Computed values

Crystal & Case & Method & Remark & Result \\
\hline
c-elemental silicon & Au-Se pair (Au_Si–Se_Si), charge -1, atom: Au with 3 Si at 2.34 Å and 1 Se at 2.73 Å, part of the defect & PBEsol ΔSCF on r2SCAN geometries & such values missed their lab check, which had only other elements; the reference defect: the ground state's spin is unsure; one k-point can split like atoms by about 0.3 eV; the frozen core may make Au's shifts too large; less sure, as charge may have moved towards the hole & Au 4f core-level shift with respect to Au_Si in the -1 charge state -0.77 eV \\
4H-carborundum & interstitial Au, 4H polytype, charge +1, on the Si site with 4 C at 1.89 to 1.90 Å, atom: Au with 4 C at 2.05 to 2.44 Å and 1 Si at 2.27 Å, part of the defect & r2SCAN ΔSCF & such values missed their lab check, which had only other elements; the frozen core may make Au's shifts too large & Au 4f core-level shift with respect to Au_Si in the -3 charge state 2.85 eV; initial-state contribution to the Au 4f core-level shift relative to substitutional Au on the Si site in charge state -3 2.62 eV; final-state relaxation contribution to the Au 4f BE shift (reference: Au on the Si sublattice at charge -3) 0.23 eV \\